{"formula": "YMgIn intermetallic", "sg": "#189", "case": "neutral vacant Mg site, Mg-rich", "xc": "r²SCAN", "formation energy before geometry optimization [eV]": 1.65}
{"formula": "ordered AgGa0.5Al0.5O2", "sg": "#164", "case": "vacant Al site", "xc": "HSE06", "triple acceptor level (2-/3-) above Ev [eV]": 1.34, "triple acceptor level (2-/3-) below Ec [eV]": 1.08}
{"formula": "weberite-type Ag2Te2O7", "case": "(011)-oriented surface, terminated by 3 O over O and, on the other side, terminated by O over 2 O", "xc": "r²SCAN", "mean surface excess energy per unit area [J/m^2]": 0.94, "average isotropic surface stress (positive = tensile) [N/m]": 2.2}
{"formula": "calcium tin phosphide (CaSn2P2)", "sg": "#194", "xc": "HSE06", "calculated band gap energy Eg of the free-standing monolayer [eV]": 1.67}
{"formula": "orthorhombic SnSrO3", "sg": "#62", "case": "neutral vacant O site, 4c site (0.49, 0.25, 0.57), under O-rich conditions", "xc": "r²SCAN", "E_form [eV]": 4.69}
{"formula": "magnesium indium tin arsenide (MgIn2SnAs4)", "sg": "#121", "case": "(110)-oriented surface, terminated by In2As2 over MgSnAs2, from the bulk band edges", "xc": "HSE06", "ionisation energy [eV]": 5.48}
{"formula": "LaxY1−xVO3 (x = 0.625)", "sg": "#14", "case": "statistically disordered mixed crystal", "xc": "HSE06", "calculated VBM–CBM gap [eV]": 2.57}
{"formula": "moganite (SiO2)", "sg": "#15", "case": "small electron polaron", "xc": "r²SCAN", "trapping energy [eV]": 0.16, "depth of the level below the bottom of the conduction band [eV]": 3.50, "structural distortion energy ΔE_dist [eV]": 3.34}